* CsLiPbS2 (space group C2/m): r2SCAN+rVV10 shifted to the HSE06 gap refractive index (589 nm, 34° from c) 2.31, real part of the refractive index for E ∥ b at 589 nm 2.37, n (λ = 589 nm, E at 34° to a) 2.39
* triclinic VY2CaO6 (space group No. 1): r2SCAN+U dNN(V–O) 1.84 Å, dNN(Y–O) 2.18 Å, dNN(Ca–O) 2.22 Å